First-principles data

formula & symmetry & functional & result \\
\hline
AuCsI$_4$O$_{12}$ & P$\bar{1}$ & r²SCAN shifted to the HSE06 gap & 589 nm refractive index along an indicatrix axis inclined at 34° to a 1.94; refractive index at 589 nm for light polarized at 33° to b 2.19; refractive index at 589 nm at 43° to the c axis 2.21 \\
Bi$_2$CdCaBa & Cmc2$_1$ & r²SCAN+rVV10 shifted to the HSE06 gap & real part of the refractive index for E ∥ a at 589 nm 4.81; n (E ∥ b, λ = 589 nm) 4.80; n$_c$(589 nm) 4.94 \\
C$_{15}$H$_{10}$BrClO & P$\bar{1}$ & r²SCAN+rVV10 shifted to the HSE06 gap & refractive index at 589 nm for light polarized at 14° to b 1.63; 589 nm refractive index along an indicatrix axis inclined at 23° to a 1.95; refractive index at 589 nm at 33° to the c axis 2.50 \\
BiAg$_5$S$_4$ & Immm & r²SCAN shifted to the HSE06 gap & real part of the refractive index for E ∥ a at 589 nm 3.70; n (E ∥ b, λ = 589 nm) 3.89; n$_c$(589 nm) 3.67 \\
VFrP$_2$S$_7$ & C2 & r²SCAN+rVV10 shifted to the HSE06 gap & n$_c$(589 nm) 2.15; n (E ∥ b, λ = 589 nm) 2.32; refractive index along a* (λ = 589 nm) 2.38 \\
ZrPO$_4$F & C2/c & r²SCAN shifted to the HSE06 gap & 589 nm refractive index along an indicatrix axis inclined at 57° to a 1.64; n (E ∥ b, λ = 589 nm) 1.72; refractive index at 589 nm at 30° to the c axis 1.74 \\
Ag2PdF8 & P21/c & r²SCAN shifted to the HSE06 gap & 589 nm refractive index along an indicatrix axis inclined at 11° to a 2.15; n (E ∥ b, λ = 589 nm) 2.38; refractive index at 589 nm at 28° to the c axis 2.47 \\
YS$_3$H$_3$ & P6$_3$/m & r²SCAN shifted to the HSE06 gap & refractive index at 589 nm (E ⊥ c) 2.23; n$_c$(589 nm) 2.24 \\